DFT results

When tungsten replacing copper (WCu) (next to 4 Al and 4 Cu) in beta1-Cu$_3$Al [Fm$\bar{3}$m] (1/24 substitution) is calculated with r²SCAN+D3(BJ)-ATM, the density of states within about 0.4 eV of the Fermi energy is 0.347 states/eV per atom.

We ran vdW-DF2 on Al substituting for Ga in Sr2Ni9Ga [Cmmm] (1 in 4) and found that its density of states within about 0.4 eV of the Fermi energy is 1.279 states/eV per atom, its DOS spin polarization near E$_F$ is -9.82 %, its total magnetization of the cell is 3.436 μB and its maximum site-projected spin moment is 0.191 μB.

We ran r2SCAN meta-GGA on a neutral yttrium vacancy (VY) (site 1 of 2) in CaY$_2$HfAs$_4$ [P2/m] (32-atom supercell) and found that its density of states within about 0.4 eV of the Fermi energy is 0.287 states/eV per atom.

When arsenic replacing cobalt (AsCo) in gamma′-TaCo$_3$ (1/24 substitution) is calculated with HISS, the density of states within about 0.4 eV of the Fermi energy is 0.324 states/eV per atom.

When Ti$_2$Mn$_2$VNiAl$_2$ [P$\bar{4}$m2] is calculated with DFT (PBEsol) (remark: doubtful), the density of states within about 0.4 eV of the Fermi energy is 0.974 states/eV per atom and the maximum site-projected spin moment is 2.052 μB.

We ran r2SCAN meta-GGA on a neutral palladium vacancy (VPd) (8-fold site) in Pd$_3$AgCu$_2$ [P4/mmm] (24-atom supercell) (remark: doubtful) and found that its density of states within about 0.4 eV of the Fermi energy is 0.836 states/eV per atom.

When TiNi$_2$Al [P6$_3$/mmc] is calculated with vdW-DF3-opt2, the density of states within about 0.4 eV of the Fermi energy is 0.692 states/eV per atom.

When iridium replacing cobalt (IrCo) in Co$_2$ZrSi$_2$ [I4/mmm] (10% Ir doping) is calculated with optB88-vdW, the density of states within about 0.4 eV of the Fermi energy is 0.560 states/eV per atom.